Calculated properties

HSE06-D3//r2SCAN+rVV10 predicts that CH3/a-SiO2 with 4.1 surface OH groups per nm² (adsorbed without dissociation, 0.69/nm²) (remark: the same calculation in r2SCAN+rVV10 missed its lab check; one small patch, and a learned potential made the glass; the surface is metastable, as it has a lower form) has a binding energy to the surface (negative if bound) of -0.16 eV. rev-vdW-DF2 gives adsorbed cyclo-CH2CH2CH2CH2CH2 on the (111) surface of iridium (remark: this method missed its lab check) a ΔE_ads (negative for stable adsorption) of -0.63 eV and a formation energy with CH4(g) and H2(g) as reference states of 2.83 eV. r2SCAN+rVV10//rev-vdW-DF2 predicts that Si(CH3)3(OH) adsorbed on the Ru (0001) facet (remark: the same calculation in rev-vdW-DF2 missed its lab check) has a ΔE_ads (negative for stable adsorption) of -1.10 eV and a ΔE_form (ref. CH4(g), SiH4(g), H2O(g), H2(g)) of -1.27 eV. optB88-vdW//rev-vdW-DF2 gives CoCp2 adsorbed on Al/Co-terminated CoAl(110) (remark: the same calculation in rev-vdW-DF2 missed its lab check; the program warned about an electronic state) a ΔE_ads (negative for stable adsorption) of -1.22 eV and a formation energy w.r.t. Co(s) + CH4(g) + H2(g) of 11.15 eV. RPA+rSE@PBEsol//r2SCAN+rVV10 gives HCl on Si(111) whose top Si atoms each carry one Cl (adsorbed without dissociation, 0.87/nm²) (remark: not checked against measurements) a binding energy to the surface (negative if bound) of -0.15 eV. vdW-DF2 gives atomic O adsorbed on TiN(111), with a full layer of NH in the places of the next N (coverage 1.08 per nm²) (remark: not checked against measurements; an idealized termination; a bond of the surface opens) a binding energy to the surface (negative if bound) of -5.72 eV and an energy of adsorption from half an isolated O2 molecule of -3.02 eV. RPBE//rev-vdW-DF2 predicts that CH3CHO adsorbed on the Co (0001) facet (remark: the same calculation in rev-vdW-DF2 missed its lab check) has a ΔE_ads (negative for stable adsorption) of 0.06 eV and a ΔE_form with CH4, H2O and H2 gases as the energy reference of 2.76 eV. RPBE-D3//r2SCAN+rVV10 predicts that the H2O adsorption complex on an isolated two-dimensional WS2 single layer (adsorbed without dissociation, 0.72/nm²) (remark: not checked against measurements) has a binding energy to the surface (negative if bound) of -0.15 eV.